Computed values

| Crystal | Symmetry | System | Theory | Remark | Result |
|---|---|---|---|---|---|
| SrOsFeSe6 | P-31m, trigonal | - | DFT (PBEsol) | not the ground state | calculated E_g 0.00 eV |
| Ga8TeSe4S3 | P3m1 | -2.4% biaxial strain in the (0001) plane, other dimensions held | PET-OMAD-S+D3(BJ) (machine-learned potential) | - | E_strain 11.02 meV atom⁻¹; mean biaxial stress (tension positive) -3.453 GPa |